{"formula": "LiAg3Cl4", "sg": "I-42m", "xc": "SOGGA", "electron effective mass [m_e]": 0.35}
{"formula": "rhombohedral Mg₂S₃Te₂Zn₃", "sg": "#160", "xc": "WC", "electron effective mass [m_e]": 0.17}
{"formula": "monoclinic ordered AlP₀.₈As₀.₂", "sg": "#8", "xc": "r2SCAN+D4", "remark": "doubtful", "electron effective mass [m_e]": 0.32}
{"formula": "HgIn2PbICl3", "sg": "Cm", "xc": "DFT-PBEsol", "electron effective mass [m_e]": 0.34}
{"formula": "orthorhombic copper silver zinc bromide CuAgZnBr₄", "sg": "#16", "xc": "DFT-PBEsol", "electron effective mass [m_e]": 0.24}
{"formula": "RbK2Nb3O9", "sg": "P3m1", "xc": "DFT (LDA)", "electron effective mass [m_e]": 0.97}
{"formula": "triclinic FH₅K₃Sc", "sg": "#1", "xc": "DFT-PBEsol", "electron effective mass [m_e]": 1.26}
{"formula": "Cs4IrS4", "sg": "C2/m", "xc": "DFT (r2SCAN)", "remark": "not the ground state; doubtful: the gap is so narrow that the bands may be inverted", "electron effective mass [m_e]": 1.68}
{"formula": "trigonal sodium lithium cobalt hydride Na₂LiCoH₆", "sg": "#164", "xc": "DFT-PBEsol", "electron effective mass [m_e]": 0.70}
{"formula": "GeO", "sg": "Pca21", "xc": "DFT (LDA)", "remark": "doubtful", "electron effective mass [m_e]": 0.87}
{"formula": "cubic beryllium carbide", "sg": "#225", "xc": "WC", "electron effective mass [m_e]": 0.30}
{"formula": "BaPbZr2O6", "sg": "Fm-3m", "xc": "SCAN", "electron effective mass [m_e]": 0.38}
{"formula": "monoclinic monocalcium aluminate", "sg": "#11", "xc": "WC", "remark": "doubtful", "electron effective mass [m_e]": 1.38}
{"formula": "monoclinic GeSbSe", "sg": "#12", "xc": "r2SCAN+D3(BJ)", "remark": "doubtful: the gap is so narrow that the bands may be inverted", "electron effective mass [m_e]": 0.44}
{"formula": "Ba2CoB2O6", "sg": "C2/m", "xc": "r2SCAN+rVV10", "remark": "not the ground state; doubtful", "electron effective mass [m_e]": 4.89}
{"formula": "rhombohedral BiLaO₆PbSn", "sg": "#146", "xc": "hybrid DFT (HSE06)", "electron effective mass [m_e]": 0.81}
{"formula": "La2GeI2", "sg": "R-3m", "xc": "HSE06+D3", "electron effective mass [m_e]": 0.40}
{"formula": "triclinic Bi₆S₂Se₄Te₃", "sg": "#2", "xc": "DFT (r2SCAN)", "electron effective mass [m_e]": 0.17}
{"formula": "SnB2O3F2", "sg": "P31m", "xc": "rVV10", "electron effective mass [m_e]": 1.08}
{"formula": "Ge2O3", "sg": "R-3", "xc": "rev-vdW-DF2", "electron effective mass [m_e]": 1.36}
{"formula": "tetragonal cesium palladium hydride Cs₂PdH₄", "sg": "#136", "xc": "DFT-PBEsol", "electron effective mass [m_e]": 1.27}
{"formula": "orthorhombic copper indium telluride", "sg": "#31", "xc": "hybrid DFT (HSE06)", "electron effective mass [m_e]": 0.06, "experimental value": "CuInTe2 (I-42d): electron mass = 0.16 m_e (density-of-states, from fit to transport data, fit to electrical data)"}
{"formula": "KHg2AlS4", "sg": "I222", "xc": "DFT (r2SCAN)", "electron effective mass [m_e]": 0.30}
{"formula": "tetragonal barium strontium calcium oxide BaSr₂CaO₄", "sg": "#123", "xc": "rSCAN", "electron effective mass [m_e]": 0.53}
{"formula": "rhombohedral potassium lead tungsten oxide K₂PbW₂O₈", "sg": "#166", "xc": "hybrid DFT (HSE06)", "electron effective mass [m_e]": 1.45}
{"formula": "orthorhombic ordered MoS₁.₅Te₀.₅", "sg": "#26", "xc": "rVV10", "remark": "doubtful", "electron effective mass [m_e]": 0.66}
{"formula": "triclinic Al₄As₃B₂N₂P", "sg": "#1", "xc": "MGGAC", "electron effective mass [m_e]": 0.40}
{"formula": "Sb2Se2S", "case": "sheet", "xc": "r2SCAN+D4", "electron effective mass [m_e]": 0.16}
{"formula": "rhombohedral Au₃BiNa₂RbSb", "sg": "#160", "xc": "DFT (r2SCAN)", "remark": "doubtful", "electron effective mass [m_e]": 0.13}
{"formula": "monoclinic bismuth telluride BiTe₂", "sg": "#12", "case": "2D form, 2 layers", "xc": "HISS", "electron effective mass [m_e]": 0.34}
{"formula": "rhombohedral gallium tin iodide Ga₂SnI₆", "sg": "#146", "case": "2D form, 4 layers", "xc": "DFT (LDA)", "electron effective mass [m_e]": 0.40}
{"formula": "tetragonal ordered CaSe₀.₈Te₀.₂", "sg": "#87", "xc": "DFT-PBEsol", "remark": "doubtful", "electron effective mass [m_e]": 0.37}